## free-standing (-111) slab of monoclinic (P21/c) HfO2 with 5 cation layers, uncovered surfaces
r2SCAN+rVV10 results
remark: not checked against measurements
average bond length of 2-fold coordinated surface O: 1.97 Å
mean Bader charge of 2-coordinate oxygen at the surface: -1.21 e
average bond length of 3-fold coordinated surface O: 2.13 Å
mean Bader charge of 3-coordinate oxygen at the surface: -1.33 e
average bond length of 4-fold coordinated surface O: 2.18 Å
mean Bader charge of 4-coordinate oxygen at the surface: -1.35 e

## vacuum-separated Hf0.5Zr0.5O2 (011) slab containing 8 cation planes and constructed from the non-centrosymmetric orthorhombic structure (space group Pca2_1), polar axis c, Hf and Zr in alternate planes, at +1.5% biaxial strain, with 1 × (OH⁻ added on the positive face and H⁺ added on the negative face) per 39 Å² cell
r2SCAN+rVV10 results
remark: not checked against measurements
mean bond length of oxygen with 2 cation neighbours on the positively polarised face: 1.99 Å
mean Bader charge of 2-coordinate oxygen at the positively polarised face: -1.26 e
mean bond length of oxygen with 3 cation neighbours on the positively polarised face: 2.12 Å
mean Bader charge of 3-coordinate oxygen at the positively polarised face: -1.30 e
average M–OH bond length for OH attached to 1 metal center at the P+ surface: 1.94 Å
mean Bader charge on OH bonded to 1 cation at the positive polar face: -0.63 e

## a free-standing (101) film of 8 cation layers cut from polar orthorhombic (Pca21) ZrO2, polar axis c, with 1 H2O taken up on each face per 37 Å² cell
r2SCAN+rVV10 results
remark: not checked against measurements; it may have no barrier to the lower form; only metastable
avg. O bond length (O CN = 2, negative polar face): 1.96 Å
avg. O Bader charge (bound to 2 cations, negative polar face): -1.24 e
avg. O bond length (O CN = 3, negative polar face): 2.13 Å
avg. O Bader charge (bound to 3 cations, negative polar face): -1.33 e
average length of the bond from OH to its 1 coordinating metal ion at the negative polar termination: 1.96 Å
average Bader charge of OH coordinated to 1 cation on the negatively polarized surface: -0.63 e

## freestanding anatase (I41/amd) TiO2 (101) slab with 4 cation layers, under -2% biaxial strain, clean surfaces
r2SCAN+rVV10 results
remark: not checked against measurements
average bond length of 2-fold coordinated surface O: 1.82 Å
mean Bader charge of 2-coordinate oxygen at the surface: -1.03 e
average bond length of 3-fold coordinated surface O: 1.95 Å
mean Bader charge of 3-coordinate oxygen at the surface: -1.21 e